{"compound": "gallium scandium oxide GaScO3", "space_group": "R3m, rhombohedral", "system": "using the GaAlO3 cell parameters", "method": "DFT-PBEsol", "hole conductivity effective mass (directional harmonic mean) [m_e]": 1.367}
{"compound": "ZnGeN2", "space_group": "P21/c", "method": "HSE06@PBE", "computed lowest direct band-gap energy E_dir [eV]": 2.934, "measured": "ZnGeN2 (orthorhombic, Pna21): band gap = 3.3 eV (direct)"}